silicon, As(Si)-V(Si), spin magnetic moments of 1 and 0 μB in charge states 0 and -1, respectively by DFT (r2SCAN) (remark: the spin is unsure; a lower electronic state was found; such values missed their lab check) → PL FWHM (0 K, hole capture, initial charge -1) 0.07 eV
hydroxylated α-Al2O3(1-102), with 4.1 terminal OH and 4.1 bridging OH per nm², surface Al atom (bonded to 5 O, and to Cl of the adsorbate; 1.7 Å below the adsorbate-free surface's top heavy atom; one of 2 alike) beside the adsorbed product of the step O-H* + HfCl4 → O-HfCl3* + HCl, coverage 0.82 per nm² by HSE06 ΔSCF on r2SCAN+rVV10 geometries (remark: its lab check passed, but had no case like this; its calibration, in a metal, may not carry over; the product may have lower forms) → Al 2p3/2 core-level binding energy (CLBE, from the surface's pre-adsorption vacuum level, aligned to one measured peak) 79.07 eV
isolated slab with 6 metal-atom layers built from bulk antipolar Pbca ZrO2 in the (100) orientation, Miller indices referred to a 10.1 × 5.3 × 5.1 Å cell, NH substituted for O, 2 per 27 Å² surface cell on each side by one-shot HSE06 on r2SCAN+rVV10 orbitals and geometries (remark: not checked against measurements; sensitive to the arrangement of H; the k-mesh can miss a band edge) → bulk-referenced electron affinity (average of the two surfaces) 1.48 eV
O vacancy in a stack of monoclinic HfO2(010) sandwiched between Mo(110) electrodes, N = 9.4×10¹³ cm⁻², 1.6 Å from the electrode's outermost plane at interface 1, site with 2 Hf and 2 Mo bonds by LAK (remark: one site in one model) → number of electrons transferred from the defect to the electrode (Bader) 1.00
amorphous SiO2 with 4.1 OH per 100 Å² of surface, reaction [C2H3O2]* + Ru(dmpd)2 → dmpd* + [C2H3O2]Ru(dmpd) (Ru(dmpd)2 = bis(2,4-dimethylpentadienyl)ruthenium) at a full inhibitor layer of acetic acid (bound by AcOH + OH* → C2H3O2* + H2O; 3.4 per nm²), 1.45 nm² slab cell, gas phase at 10 Pa by transition-state theory on ωB97M-V//r2SCAN+rVV10 (remark: not checked against measurements; a higher saddle may lie on the way; from a constrained structure, not a true saddle; one patch of a glass that a learned potential made; the slab has a lower form; with estimated vibrations) → log10(k/s⁻¹) from the adsorbed state at 250 °C -20.5
gaseous BMe2(NH3)⁻, in loosely held pieces, anion of: amminedimethylboron by ωB97M-V//ωB97X-D3(BJ) (remark: the ion is at best metastable) → multiplicity of the most stable spin state 1
dissociation of Al(acac)* into Al* and acac* on Mo(110), acac: acetylacetonate by r2SCAN+rVV10//rev-vdW-DF2 (remark: this method puts whole depositions too far uphill) → reaction energy E_rxn, non-interacting separate adsorbates 0.26 eV
gas-phase reaction BCl2(OH) → BCl(OH) + Cl by CCSD(T)//PBE0-D3(BJ) (remark: not checked against measurements) → bond dissociation enthalpy at 298 K 495.1 kJ/mol
amorphous InGaZnO4 with a low mass density of 5.24 g cm⁻³, O atom (neighbours Ga at 1.93 Å (which has 4 O), In at 2.10 Å (5 O), Zn at 2.23 Å (4 O), In at 2.28 Å (5 O)), quenched structure 4, no defects, broadening of 1 eV, energy axis shifted so the ZnO peak matches experiment by LAK with a full core hole on r2SCAN geometries (remark: not checked against measurements; a learned potential made the glass) → σ_peak (O K-edge absorption, 1st of 4 peaks) 1.22 Mb, maximum cross-section σ_max of O K-edge absorption peak 2 of 4 0.72 Mb, O K-edge absorption cross section at the 3rd of 4 peaks 0.54 Mb, O K-edge absorption cross section at the 4th of 4 peaks 0.54 Mb
a-InGaZnO (In:Ga:Zn = 1:3:2), O atom (bonded to 1 In, 1 Ga and 1 Zn; 3.23 Å from the defect) at interstitial H (charge -1; as a hydroxyl; nearest metals Zn at 2.4 Å, In at 2.7 Å, Ga at 2.7 Å, Zn at 2.7 Å and In at 2.8 Å) by LAK on r2SCAN geometries (remark: such values missed their lab check; a learned potential made the glass; metals trap two of the electrons, and in HSE06 such forms are almost never as stable as charge +1; includes a lasting rearrangement of the glass) → electric quadrupole coupling constant C_Q of the O-17 nucleus 3.75 MHz
TaC [Fm-3m], randomly placed H atoms on C sites, 5.8 per 100 lattice sites, or 12% of the C sites, atoms at rest, averaged over directions by PBEsol + Kubo-Greenwood (remark: not checked against measurements) → residual resistivity ρ_0 67.8 micro-ohm cm, specific residual resistivity of the defects ρ_0/c 12 μΩ cm per % of sites
niobium disilicide [P6_222, hexagonal], free-standing (0001) slab, 0.88 nm thick,, thickness 4 ML, temperature 300 K, current direction [10-10] by PBEsol + non-self-consistent spin-orbit coupling on rescaled r2SCAN geometries (remark: not checked against measurements) → ballistic conductance per unit width at E − E_F = -0.2 eV 5.74 G₀/nm, ballistic conductance per unit width at E − E_F = -0.1 eV 6.71 G₀/nm, ballistic conductance per unit width at E − E_F = +0.1 eV 6.68 G₀/nm, ballistic conductance per unit width at E − E_F = +0.2 eV 5.65 G₀/nm
gaseous ZnH(OtBu), name: (tert-butoxo)hydridozinc by PBE0-D3(BJ)//ωB97X-D3(BJ) (remark: not checked against measurements; the ion is at best metastable) → EA (adiabatic) -0.05 eV, vertical detachment energy of the anion 1.05 eV
aqueous cleavage of the Hf-O bond of Hf(OH)3-OZr(OH)3 (a cluster model of doped or mixed HfO2) by HF, plus 3 explicit H2O, etchant conc. 1 M, route beginning with attachment of the incoming group to the metal by LC-ωPBE-D3(BJ)/SMD//B3LYP-D4 (remark: this method missed its lab check; the change with temperature is unreliable; the metal has fewer neighbors than in many solids, so may react far more easily than its film; the metal may hold too few waters; ωB97M-V's barriers on metals are below measured ones; forms with a further bridge, which can be much lower, were left out) → log10 of the Eyring rate constant per bond (s⁻¹) at 80 °C and 1 M etchant 1.6
clean RuAl(110), F atom (bonded to C; one of 6 alike) of intact adsorbed hexafluorobutadiene, adsorption density 1.00 nm⁻² by r2SCAN ΔSCF on r2SCAN+rVV10 geometries (remark: not checked against measurements; at best metastable, as a reacted form is lower) → F 1s binding energy plus the adsorbate-free surface's work function, minus the 1s binding energy of F bonded to C in gaseous C4F6 at 1.31 Å from its heavy neighbor -4.07 eV, initial-state part of the F 1s shift (relative to F bonded to C in gaseous C4F6, 1.31 Å from its heavy neighbour, after adding the adsorbate-free surface's work function) -1.46 eV, final-state (screening) part of the F 1s shift (relative to F bonded to C in gaseous C4F6, 1.31 Å from its heavy neighbour, after adding the adsorbate-free surface's work function) -2.61 eV
gas-phase reaction SnCl3(NEt2) → SnCl3(NHEt) + C2H4 by PBE0-D3(BJ) → magnitude of the imaginary vibrational frequency at the first-order saddle point 1238 1/cm, interatomic distance between carbon and hydrogen in the transition state, for the bond that breaks 1.672 Å, interatomic distance between nitrogen and carbon in the transition state, for the bond that breaks 1.538 Å, r‡(N···H), forming 1.157 Å
intermediate in the gas-phase ligand-exchange reaction AlCl3 + Al(C2H5)3 → Al(C2H5)Cl2 + Al(C2H5)2Cl, in the singlet state, with the new bonds and those yet to be cleaved by r2SCAN-D4//ωB97X-D3(BJ) (remark: not checked against measurements) → 298 K enthalpy referenced to the isolated reactants -126.5 kJ/mol
amorphous In-Ga-Zn oxide (In:Ga:Zn = 5:1:3), O atom (neighbours In at 2.00 Å (which has 5 O), In at 2.04 Å (5 O), In at 2.09 Å (6 O); 2.96 Å from the defect) at an O vacancy (charge +1; the missing O was bonded to 3 In and 1 Zn; nearest metals Zn at 1.8 Å, In at 2.2 Å, In at 2.3 Å, In at 2.5 Å and In at 3.6 Å) by HSE06 on r2SCAN geometries (remark: a learned potential made the glass; it may ionize in a larger cell; this form is never the stable one in HSE06) → l = 0 component of the spin population in the atom's PAW augmentation sphere 0.005 electrons, p component of the local spin magnetization in the PAW sphere 0.042 electrons
gallium nitride, Ge(Ga)-H(i), charge 0, Cs symmetry, local vibrational mode: the 2nd highest of 3 by PBEsol at r2SCAN's lattice → harmonic frequency ω 1333 1/cm
silicon-doped tetragonal-phase Hf0.5Zr0.5O2 (P42/nmc), doping level 6.25% of cation sites, epitaxially strained to the (111) plane of the polar phase at 0% biaxial strain, in its own lowest-energy orientation, single Hf15Zr15Si2O64 SQS by DFT (r2SCAN) (remark: not checked against measurements; the tetragonal cell is distorted, and is tetragonal only on average) → mean electronic dielectric constant 4.76
monoclinic hafnia, Y(Hf) center, charge 0, spin 1/2, about C1 symmetry, nucleus: O with 3 Hf at 2.04 to 2.16 Å, 2.74 Å from the atom with the most spin by hybrid DFT (HSE06) (remark: a lower, rearranged state exists) → integrated p spin density inside the atomic PAW sphere 0.057 electrons
2H-WSe2 [P63/mmc], La on W's site by hybrid DFT (HSE06) (remark: not converged with the cell's size; less sure for a partly filled d or f shell; a charge may not be stable; not checked against measurements) → (2-/3-) charge transition level above the VBM 1.37 eV, (2-/3-) charge transition level below the CBM 0.14 eV
Sc(CH3C(O)CHC(CH2)O)(acac) adsorbed on Al/Sc-terminated Al3Sc(111), acac: acetylacetonate by optB88-vdW//rev-vdW-DF2 (remark: the same calculation in rev-vdW-DF2 missed its lab check) → formation energy taking Sc(s), CH4(g), H2O(g) and H2(g) as the reference states 3.98 eV
the gas-phase dissociative ionization e⁻ + TiMeCl3 → TiCl3⁺ + CH3 + 2 e⁻ by CCSD(T)//ωB97X-D3(BJ) (remark: not checked against measurements; some of this molecule's thresholds have a large triples correction) → 0 K thermochemical limit for the reaction 11.22 eV